First-principles data

Calculations on AuCuInSn (space group P3m1) with revPBE+D3(BJ) yield a density of states within about 0.4 eV of the Fermi level of 0.337 states/eV per atom.